DFT results

Q: What does PBE0-D3(BJ)//ωB97X-D3(BJ) give for gas-phase negative ion formation via e⁻ + ZrH₃ → ZrH₂ + H⁻ (remark: not checked against measurements)?
A: The 0 K thermochemical limit for the reaction is 2.36 eV.

Q: What does HSE06 (relaxed in HSE06) give for interstitial H in non-crystalline Ga-Zn oxide of metal ratio Ga:Zn = 1:5 (150-atom cell, configuration 4) (remark: a learned potential made the glass; not checked against measurements; the RPA puts such levels lower in energy)?
A: The charge transition level ε(+1/-1) below the CBM using the lowest-energy site of each charge state (-1 state restricted to the hydride) is -0.38 eV and the +1/-1 transition level depth below the conduction band edge, from the global-minimum site of each charge state is -0.38 eV.